Calculated properties

Task: estimate the GFN1-xTB (tight binding) result for ordered Si$_{3.5}$Ge$_{0.5}$C$_{3}$ (space group Cm) (at 2 GPa).
Answer: theoretical band gap 0.00 eV

Q: What does WC give for ordered Sn$_{0.5}$Si$_{0.5}$C (space group P6$_{3}$mc) (-2.4% biaxial strain in the (0001) plane)?
A: The theoretical band gap is 0.84 eV.

Task: estimate the DFT (PBE) result for AlTaO$_{4}$ (space group I$\bar{4}$m2) (-3% biaxial strain in the (001) plane).
Answer: theoretical band gap 2.35 eV

When Si0.5Ge0.5 (alloy, amorphous) is measured, the optical gap is 1.45 eV (film, hydrogenated a-Si,Ge:H, about 50 at.% Ge, glow discharge, Tauc plot).
Q: What does DFT (PBE) give for ordered Si$_{0.5}$Ge$_{0.5}$ (space group P1) (at 5 GPa)?
A: The theoretical band gap is 0.00 eV.

Task: estimate the DFT-LDA result for In$_{5}$Al$_{3}$N$_{4}$P$_{4}$ (space group P3m1).
Answer: theoretical band gap 0.00 eV

Task: estimate the HSE06@PBE result for Mg$_{5}$ZnO$_{6}$ (space group P31m) (at 20 GPa).
Answer: theoretical band gap 4.55 eV

In experiments on unstrained SiO2 (quartz, P3121), the band gap is 9.0 eV (approximate).
Task: estimate the HSE06@PBE result for SiO$_{2}$ (space group Imma) (+1.6% biaxial strain in the (100) plane).
Answer: theoretical band gap 7.08 eV

Task: estimate the DFT (PBEsol) result for La$_{2}$YScO$_{6}$ (space group Amm2).
Answer: theoretical band gap 3.29 eV

Q: What does RPBE give for In$_{3}$GaAl$_{2}$N$_{6}$ (space group P3m1) (+1.6% uniaxial strain along [11-20], other dimensions held)?
A: The theoretical band gap is 0.48 eV.

Task: estimate the DFT (PBE) result for ZrTiN2O (space group Cm).
Answer: theoretical band gap 1.24 eV

Q: What does r²SCAN+D3(BJ) give for Sn2SSe3 (space group P-3m1)?
A: The theoretical band gap is 0.00 eV.

Task: estimate the HSE06@PBE result for CaZn3Se4 (space group Amm2).
Answer: theoretical band gap 2.17 eV